Formula; Symmetry; Functional; Mean electron mass [electron masses]
monoclinic Ba₂BiV₂O₇(PO₄); P2₁/c; DFT (r2SCAN); 5.10